{"formula": "LaGdO3", "sg": "Pnma", "xc": "r²SCAN", "largest sphere-integrated spin magnetisation [Bohr magnetons]": 6.84, "mean spin-splitting energy over the uppermost 1 eV of the occupied bands [eV]": 0.015, "average spin splitting within 1 eV above the conduction band minimum [eV]": 0.006, "energy by which the best altermagnetic configuration is favored over the best non-altermagnetic one [meV per magnetic atom]": 0.1}
{"formula": "CsMnSeBr6", "sg": "P1", "xc": "r2SCAN+U+rVV10", "atomic volume [Å3/atom]": 34}
{"formula": "YWN3", "sg": "R3c", "xc": "r2SCAN + spin-orbit coupling", "magnitude of the valence-band spin splitting [meV]": 34, "conduction-band spin splitting [meV]": 290}
{"formula": "La6BiTe5", "sg": "C2/m", "xc": "r2SCAN+rVV10", "La–Te nearest-neighbor distance [Å]": 3.24, "La–Bi nearest-neighbor distance [Å]": 3.25}
{"formula": "Mn2Ga", "sg": "Pnma", "xc": "r²SCAN", "formation enthalpy [eV per atom]": -0.2}
{"formula": "Sr2ZnSbO6", "sg": "I4/m", "xc": "r²SCAN", "formation enthalpy [eV per atom]": -2.2}
{"formula": "lanthanum scandium gallium garnet (La3Sc2Ga3O12)", "sg": "Ia-3d", "xc": "r²SCAN", "electron effective mass [m0]": 0.50}
{"formula": "Au5InGa", "sg": "P4/mmm", "xc": "r²SCAN", "calculated E_gap [eV]": 0.0}
{"formula": "GdPd2Ge2", "sg": "I4/mmm", "xc": "r²SCAN", "450 nm reflectance [%]": 38, "550 nm reflectance [%]": 46, "633 nm reflectance [%]": 54, "650 nm reflectance [%]": 56}
{"formula": "palladium diselenide (PdSe2)", "sg": "Pbcn", "xc": "r²SCAN", "n(Pd 4d) per atom summed over filled states": 9.0, "E_F-referenced center of mass of the occupied Pd 4d partial DOS [eV]": -3.34, "n(Se 4p) per atom summed over filled states": 4.2, "E_F-referenced center of mass of the occupied Se 4p partial DOS [eV]": -4.21}
{"formula": "grossular (Ca3Al2Si3O12)", "xc": "HSE06", "calculated E_gap [eV]": 7.1}
{"formula": "CsK2Sc(PO4)2", "sg": "P-3m1", "xc": "r²SCAN", "electron effective mass in the ab plane [m0]": 1.3, "electron effective mass m_e* along the c direction [m0]": 4.6}
{"formula": "Hf4BiAsP2", "sg": "P-6m2", "xc": "r²SCAN", "real part of the dielectric constant at a wavelength of 633 nm": 3.9, "absorptive part ε_2 of the complex permittivity for 633 nm light": 16}
{"formula": "Ce3TiO7", "sg": "Cmcm", "xc": "r2SCAN+U", "net magnetization [T]": 0.15, "spin polarization at the Fermi level [%]": 100}
{"formula": "KNa3H4", "sg": "I4/mmm", "xc": "r²SCAN", "⟨q_Bader⟩(K) [e]": 0.74, "⟨q_Bader⟩(Na) [e]": 0.84, "⟨q_Bader⟩(H) [e]": -0.81}
{"formula": "CeNi4PdH7", "sg": "F-43m", "xc": "r²SCAN", "⟨q_Bader⟩(Ce) [e]": 1.67, "⟨q_Bader⟩(Ni) [e]": 0.12, "⟨q_Bader⟩(Pd) [e]": 0.09, "⟨q_Bader⟩(H) [e]": -0.32}
{"formula": "Ca2Ag3ZnAl4", "sg": "P-4m2", "xc": "r²SCAN", "formation enthalpy [eV per atom]": -0.3}
{"formula": "MgPdCm2O6", "sg": "P2_1/c", "xc": "r²SCAN", "n(Pd 4d) per atom summed over filled states": 7.9, "occupied Pd 4d band center relative to the valence band maximum [eV]": -3.97, "Cm 6d orbital occupancy per atom": 1.2, "centre of the filled Cm 6d band with respect to the valence band maximum [eV]": -3.23, "Cm 5f orbital occupancy per atom": 7.1, "centre of the filled Cm 5f band with respect to the valence band maximum [eV]": -0.83}
{"formula": "Tl3Bi3TiS8", "sg": "R-3m", "xc": "r2SCAN+rVV10", "Bader volume averaged over Tl sites [Å3]": 29.9, "Bader volume averaged over Bi sites [Å3]": 21.8, "Bader volume averaged over Ti sites [Å3]": 9.4, "Bader volume averaged over S sites [Å3]": 28.2}
{"formula": "Ra2MgAs2", "sg": "Ibam", "xc": "r2SCAN+rVV10", "electron density-of-states effective mass [m0]": 0.45, "N_c at room temperature [cm^-3]": 7.5e+18, "E_CB2 − E_CB1 [eV]": 0.19, "valence-band hole effective mass [m0]": 0.50, "effective hole mass for density of states calculations [m0]": 0.61, "valence band effective density of states N_v at room temperature [cm^-3]": 1.2e+19}
{"formula": "BaPd5Ga2", "sg": "Immm", "xc": "r²SCAN", "abs(C_Q) for Ga [MHz]": 18.3, "position of the highest-frequency peak in the gallium NQR spectrum [MHz]": 10.1}
{"formula": "NaAg2AuCl8", "sg": "P2/m", "xc": "r2SCAN+rVV10", "convex hull distance ΔE_hull [meV/atom]": 32, "atomization energy per atom [eV per atom]": 2.60, "calculated density [g/cc]": 3.93, "formation energy with SOC [eV per atom]": -0.794}
{"formula": "BaPdPtGa5", "sg": "Imm2", "xc": "r²SCAN", "optical absorption per unit volume of a small spherical particle in water between 400 and 700 nm [μm²/μm³]": 19, "optical absorption per unit volume of a small spherical particle in water between 700 and 1350 nm [μm²/μm³]": 3.9}
{"formula": "dysprosium oxytelluride (Dy2O2Te)", "sg": "I4/mmm", "xc": "r²SCAN", "electron effective mass [m0]": 1.70}